## Sr3Bi2O (Cmcm), (110) surface, 7.5 Å film
r2SCAN+D3(BJ) results
surface energy: 0.80 J/m²

## CaMgP (I4/mmm), (100) surface, 4.1 Å film
DFT-r2SCAN results
surface energy: 0.82 J/m²

## Ba2YO3F (P4/nmm), (1 0 0) facet, 4.3-Å-thick slab
r2SCAN+D3(BJ) results
surface energy: 0.75 J/m²

## KBa2BiO5 (Immm), (010) surface, 12.9 Å film
vdW-DF2 results
remark: doubtful: it includes the strain energy of another functional's geometry
surface energy: 0.95 J/m²

## PtPd3Cu3 (R-3), (10-11) facet, 11.0-Å-thick slab
r2SCAN+D3(BJ) results
remark: doubtful: it includes the strain energy of another functional's geometry
surface energy: 2.35 J/m²

## Cs4TlCl5 (I4), (1 1 0) facet, 22.7-Å-thick slab
N12 results
remark: doubtful: it includes the strain energy of another functional's geometry
surface energy: 0.11 J/m²

## YCu4Zn2 (I4/mmm), (1 0 0) facet, 9.5-Å-thick slab
PET-OMAD-S (machine-learned potential) results
surface energy: 1.61 J/m²

## CaZnSn (P6_3mc), (10-10) facet, 16.0-Å-thick slab
DFT-PBEsol results
surface energy: 1.27 J/m²